Calculated properties

Crystal, Functional, Remark, "Migration barrier on the upper terrace, by hopping [eV]", Ed for hopping along the lower side of the step edge [eV], "Downhill hopping barrier across the step, from the upper edge [eV]", Saddle-point energy for hopping down the step relative to the terrace-diffusion saddle point [eV], "Step-down diffusion barrier via atomic exchange, relative to the upper-edge site [eV]", Ehrlich–Schwoebel barrier for exchange (step-descent saddle energy minus terrace saddle energy) [eV]
"single Cu adatom at an In-substituted B-type step of Cu(111), with every second edge atom replaced by In", PBEsol, "the same calculation in r2SCAN+rVV10 missed its lab check on barriers; the adatom is metastable, as it's lower once it enters or rearranges the surface; the added element's arrangement is assumed", 0.053, 0.386, 0.572, 0.458, 0.065, -0.049